Simulation summary

Within r2SCAN, an O atom (bonded to 2 Ga and 1 Zn; 3.93 Å from the defect) at an O vacancy (charge +2; the missing O was bonded to 3 Ga and 1 Zn; nearest metals Ga at 2.1 Å, Zn at 2.3 Å, Ga at 2.4 Å, Ga at 2.4 Å and Ga at 3.1 Å) in a-InGaZnO4 at a low density of 5.53 g/cm³ (remark: not checked against measurements; a learned potential made the glass; without the cell's charged background, about 0.2 eV higher per unit of positive charge; with the core hole its sign may differ) is found to have an initial-state O 1s binding-energy shift (relative to its element's mean in the defect-free film) of -0.12 eV and an initial-state O 1s binding-energy shift (relative to the same atom without the defect) of 0.48 eV.

hydroxylated m-ZrO2(-111) (4.5 bridging OH nm⁻²) after exchange of 4.5 OH nm⁻² for Cl (1.33 nm² cell) was studied in rev-vdW-DF2//r2SCAN+rVV10, where its shift of the vacuum level from the unmodified surface (against the potential deep in the slab) equals 1.50 eV.

the aqueous conversion of [Sr(C2H4O7P2)(H2O)5]²⁻ (distorted square antiprismatic, singlet, ligand bound by 1 alcohol OH and 2 phosphoryl O, protonated at coordinated alcohol O) to [Sr(C2H4O7P2)(H2O)3]²⁻ (octahedral, singlet, ligand bound by 3 phosphoryl O, protonated at alcohol O) (balanced by liquid water; ligand, in any protonation state: 1-hydroxyethane-1,1-diphosphonate) was studied in LC-ωPBE-D3(BJ)/SMD//B3LYP-D4 with no outer waters (remark: not checked against measurements), where its standard Gibbs energy change at 25 °C equals 5.1 kJ/mol.

Within HSE06, a complex of a silicon monovacancy and substitutional fluorine on the oxygen site in α-quartz silicon(IV) oxide (charge -2, spin 1/2, about C1 symmetry, nucleus: O with 1 Si at 1.60 Å, with the most spin) (remark: HSE06, which gave the structure, may spread the hole too far) is found to have an isotropic ¹⁷O hyperfine coupling a of -73.5 MHz, an axial ¹⁷O hyperfine coupling b (A∥ = a + 2b) of -99.5 MHz, a quadrupole coupling eQVzz/h of ¹⁷O of -10.2 MHz, a field-gradient asymmetry η of 0.62, a net spin on the atom (in its Voronoi cell) of 0.645 electrons and a net s spin on the atom (in its PAW sphere) of 0.013 electrons.

the gas-phase ion-pair formation e⁻ + Ag(MeCp) → Ag⁺ + MeCp⁻ + e⁻ was studied in r2SCAN-D4//ωB97X-D3(BJ) (remark: not checked against measurements), where its thermochemical threshold energy at 0 K equals 7.66 eV.

Within r2SCAN+rVV10, the etch step *MoF + *F → MoF2(g) (the Mo is an adatom, and takes F from the terrace) on F-covered Mo(110) (3.6 F atoms per nm² on the terrace) (1.12 nm² cell) is found to have a zero-point correction to the activation barrier of -0.01 eV.

Within r2SCAN+rVV10, the reaction Al(HCOO)3* → Al vacancy + Al(HCOO)3(g) at a top Al atom (originally bonded to 3 F and 3 O) on fluorinated α-Al2O3(0001), with 10.2 F per nm² (in a rebuilt form of the surface, 1.37 nm² cell) (remark: not checked against measurements; the starting site has a lower form; the surface has many rebuilt forms, and lower ones may exist) is found to have a desorption energy of the etch product of 5.63 eV.

Within transition-state theory on optB88-vdW//r2SCAN+rVV10, the reaction Ru(C6H6)(chd) → C12H13Ru* + H* (by C-H scission; Ru(C6H6)(chd) = (benzene)(1,3-cyclohexadiene)ruthenium) on clean W(110) (1.13 nm² cell, gas at 10 Pa) (remark: r2SCAN+rVV10 missed its lab check on sticking probabilities; crowded by its periodic images; the adsorbed molecule has a nearly broken bond) is found to have a Arrhenius activation energy of the reaction from the adsorbed state (250 °C) of 1.14 eV and a log10 of the rate constant of the reaction from the adsorbed state in s⁻¹ (250 °C) of 2.0.

HfCl4 adsorbed on Co(0001) surface with a full monolayer of hydrogen adsorbed at fcc sites (0.84 nm² cell) was studied in rev-vdW-DF2//r2SCAN+rVV10 (remark: not checked against measurements), where its molecular adsorption energy (negative if bound) equals -0.41 eV.

Within r2SCAN+rVV10, a substrate-free HfO2 film 8 cation layers thick, cut parallel to the (112) plane of the tetragonal P42/nmc crystal (indexed on a 3.6 × 3.6 × 5.2 Å cell, with 1 × (3 O replaced by 2 N) on each face per 36 Å² cell) (remark: not checked against measurements; the film left that phase as it relaxed, and what it became depends on the search) is found to have a mean bond length in cation layer 1 (counted from the face with the higher vacuum level) of 2.049 Å, a mean bond length in cation layer 2 (counted from the face with the higher vacuum level) of 2.137 Å, a mean bond length in cation layer 3 (counted from the face with the higher vacuum level) of 2.132 Å, a mean bond length in cation layer 4 (counted from the face with the higher vacuum level) of 2.104 Å, a mean bond length in cation layer 5 (counted from the face with the higher vacuum level) of 2.104 Å and a mean bond length in cation layer 6 (counted from the face with the higher vacuum level) of 2.132 Å.

an adsorption layer of CHC on the (10-11) facet of epsilon-phase TaN with nitrogen termination (1.12 nm² cell) was studied in r2SCAN+rVV10//rev-vdW-DF2 (remark: not checked against measurements), where its mean formation energy per adsorbate (7.1 per nm², against CH4(g) and H2(g)) equals 3.38 eV.

An aluminum monovacancy in Re2Al in I4/mmm was studied in r2SCAN, where its relaxation volume (216-site supercell) equals -3.1 Å³ and its distance from the vacant site to the nearest Re atom equals 2.63 Å.

gaseous V(NH2) (name: amidovanadium) was studied in ωB97M-V//ωB97X-D3(BJ), where its V 4s share of the extra electron's orbital in the relaxed anion equals 74 %, its share of the extra electron's orbital in the relaxed anion that lies outside the free atoms' occupied shells equals 20 % and its root-mean-square radius of the extra electron's orbital in the relaxed anion equals 2.8 Å.

Within r2SCAN, gold replacing silicon at the Frank partial dislocation bordering an inserted extra plane in elemental silicon (Si) in Fd-3m (Burgers vector 1/3⟨111⟩, line along ⟨110⟩, fault plane (111), core structure: 5/7 ring, with every atom fourfold, one defect per 15.4 Å of line) (remark: this method missed its lab check) is found to have a binding energy to the dislocation (positive if they attract, Fermi level 0.16 eV above the valence band) of 1.79 eV and a binding energy to the dislocation (positive if they attract, Fermi level 0.42 eV above the valence band) of 2.05 eV.

the aqueous cleavage of the Si-N bond of Si(NH2)2(OH)-NHSiH3 (a cluster model of silicon nitride) by acid hydrolysis with H3O⁺ (3 further explicit waters, etchant at 1 mol/L, associative path) was studied in r2SCAN-D4/SMD//B3LYP-D4 (remark: this method missed its lab check; the change with temperature is unreliable; probably overstates the barrier, as another protonated group would leave first; ωB97M-V's Si-N barriers are far below those from measured etch rates), where its log10 of the Eyring rate per bond in s⁻¹ (80 °C, 1 mol/L of etchant) equals 5.5 and its log10 of the Eyring rate per bond in s⁻¹ (160 °C, 1 mol/L of etchant) equals 6.8.

Within HSE06 on r2SCAN+rVV10 geometries, polar orthorhombic (Pca21) ZrO2 with Ce on 6.25% of the cation sites ((001) film at -1% biaxial strain, one quasi-random Zr30Ce2O64 cell, uniform polarization reversal with the polar and spacer layers swapping roles) is found to have a calculated band gap (at the transition state) of 4.2 eV.

Within DD-RSH-CAM, As on O's site in Pb2ZrTiO6 in R3m (on the 9b site with 1 Zr + 1 Ti + 1 Pb neighbours at a mean 2.19 Å) (remark: an unsure finite-size correction; this method missed its lab check) is found to have a transition level above valence band (+5/-1) of 2.46 eV and a transition level below conduction band (+5/-1) of 1.92 eV.

Within r2SCAN+rVV10 on rev-vdW-DF2 geometries, an ordered monolayer of the phosphonic acid C12H27O3P (R-PO(OH)2 → RPO3H* + H*, R = dodecyl, H* on a surface anion) on TiO2(101) (anatase, clean surface) (remark: not checked against measurements; a small difference, which magnifies errors; at one density or more, protons moved, so the layer isn't quite the equation's product) is found to have a reaction energy per added molecule (on going from 3.45 to 5.17 per nm², negative if favourable) of -2.5 eV.

a free-standing Hf0.5Zr0.5O2 slab (parent phase: polar orthorhombic Pca21, orientation: (001), cation layers: 6) (polar axis c, Hf and Zr in alternate planes, 1×2 cell, with 3 × (OH⁻ added on the positive face and H⁺ added on the negative face) per 53 Å² cell) was studied in r2SCAN+rVV10 (remark: not checked against measurements), where its spacing between cation layers 1 and 2 (counted from the polarization's positive face) equals 2.537 Å, its spacing between cation layers 2 and 3 (counted from the polarization's positive face) equals 2.536 Å, its spacing between cation layers 3 and 4 (counted from the polarization's positive face) equals 2.538 Å, its spacing between cation layers 4 and 5 (counted from the polarization's positive face) equals 2.540 Å and its spacing between cation layers 5 and 6 (counted from the polarization's positive face) equals 2.535 Å.

the reaction Rh(CH2CHCH2)3* → Rh(CH2CHCH2)2* + CH2CHCH2* on Rh(111) precovered with 3.8 NH per nm² (1.57 nm² cell) was studied in harmonic transition-state theory on optB88-vdW//rev-vdW-DF2 (remark: the same calculation in rev-vdW-DF2 missed its lab check on clean surfaces' barriers; only an estimate, as no saddle converged; may be too fast, as any rise to the separated fragments isn't counted), where its log10 of the forward rate constant in s⁻¹ (200 °C) equals 7.9, its log10 of the forward rate constant in s⁻¹ (300 °C) equals 8.8 and its log10 of the forward rate constant in s⁻¹ (400 °C) equals 9.5.

A surface Zn atom (bonded to 3 O, and to N of the adsorbate; level with the adsorbate-free surface's top heavy atom; Zn-O 1.94 to 2.06 Å, Zn-adsorbate N 2.03 Å) beside the adsorbed product of the step Hf(NMe2)4 → Hf(NMe2)3* + NMe2* on bare (10-10) facet of hexagonal wurtzite ZnO (coverage 0.75 per nm²) was studied in HSE06 ΔSCF on r2SCAN+rVV10 geometries (remark: its lab check passed, but had no case like this; its calibration, in a metal, may not carry over; the product may have lower forms), where its core-level Zn 2p3/2 binding energy (from the vacuum level of the adsorbate-free surface, calibrated to one measured line) equals 1026.64 eV.

The reaction [C5H7O2]* + Ru(PhEt)(Et-chd) → [C5H7O2]Ru(PhEt)* + Et-chd (Ru(PhEt)(Et-chd) = (1-ethyl-1,4-cyclohexadiene)(ethylbenzene)ruthenium) at a full inhibitor layer of acetylacetone (enol) (bound by Hacac → C5H7O2* + ½ H2; 2.5 per nm²), less one molecule per cell, on clean Ru(0001) (1.57 nm² cell, gas at 10 Pa) was studied in transition-state theory on optB88-vdW//r2SCAN+rVV10 (remark: not checked against measurements; from a constrained structure, not a true saddle; the constraint may raise the top; the true top may be higher; with estimated vibrations), where its Arrhenius activation energy of the reaction from the adsorbed state (250 °C) equals 2.20 eV, its log10 of the rate constant of the reaction from the adsorbed state in s⁻¹ (250 °C) equals -6.2 and its log10 of the reaction probability per collision (250 °C) equals -13.4.

Within r2SCAN+rVV10, the reaction 1/2 F2(g) → F(surface) on initially clean Al(111) after adsorption of 10.9 F atoms per nm² (0.83 nm² cell) (remark: this method missed its lab check; a rebuilt layer, which a real surface needn't reach) is found to have a mean reaction energy (from zero up to this coverage) of -4.66 eV and a mean reaction energy (from 7.3 per nm² up to this coverage) of -4.81 eV.

the gas-phase dissociation SeH(NEtMe)⁺ → SeH⁺ + NEtMe was studied in ωB97M-V//ωB97X-D3(BJ) (remark: not checked against measurements; the ion is at best metastable), where its dissociation energy at 0 K equals 4.13 eV.

the reaction NiCl2* + Si* → NiCl* + SiCl* on Ni/Si-terminated NiSi(111) was studied in r2SCAN+rVV10//rev-vdW-DF2 (remark: this method puts whole depositions too far uphill), where its reaction energy (each species adsorbed separately) equals -0.35 eV.

a normal Si-Si bond with added hydrogen near the Si(001)/SiO2 interface in model 3 (1.6 Å into the Si from interface 1) was studied in r2SCAN (remark: one site in one model; the passivant doesn't stay bonded at the defect; the defect moves or rebonds away from this site; not checked against measurements), where its passivation reaction energy (negative if exothermic) exchanging atoms with H2 molecules (Fermi level at mid-gap of Si) equals 0.45 eV.

Within r2SCAN+rVV10, adsorbed H2Se on clean TiN(100) (coverage 0.86 per nm², intact) (remark: the program warned about an electronic state) is found to have a net Bader charge on the adsorbate of 0.01 e and a work function change on adsorption of -0.21 eV.

A native molybdenum interstitial in moly disilicide (MoSi2) in I4/mmm was studied in PBEsol + defect scattering theory (remark: not checked against measurements; only the initial slope, as a whole at.% may add far less; a host atom left its site as it relaxed), where its residual resistivity in the dilute limit (averaged over directions) equals 175 μΩ cm per at.%.

the loss of one H atom from adsorbed SiHF2 to the Co/Si-terminated CoSi(100) surface, leaving SiF2* and H* was studied in RPBE//rev-vdW-DF2 (remark: not checked against measurements), where its reaction energy (each species adsorbed separately) equals 0.09 eV.

Substitutional iron on the silicon site in β-trisilicon tetranitride was studied in DD-RSH-CAM, where its distance from the Fe atom to its nearest neighbour, N (charge -1) equals 1.90 Å, its displacement of the Fe atom from the lattice site (charge -1) equals 0.05 Å, its distance from the Fe atom to its nearest neighbour, N (charge -2) equals 1.96 Å and its displacement of the Fe atom from the lattice site (charge -2) equals 0.09 Å.

CHCHC on the Hf/N-terminated (100) surface of HfN was studied in optB88-vdW//rev-vdW-DF2 (remark: the same calculation in rev-vdW-DF2 missed its lab check; the program warned about an electronic state), where its formation energy (against CH4(g) and H2(g)) equals 4.15 eV.

[Ru(C2H6NO)(H2O)4]²⁺ in aqueous solution (octahedral, doublet, ligand bound by 1 alcohol O and 1 amine N; ligand, in any protonation state: ethanolamine) was studied in B3LYP-D4/C-PCM with no outer waters, where its bond length from Ru to the ligand's alcohol O equals 1.912 Å, its bond length from Ru to the ligand's amine N equals 2.077 Å, its shortest bond length from Ru to water equals 2.074 Å and its longest bond length from Ru to water equals 2.157 Å.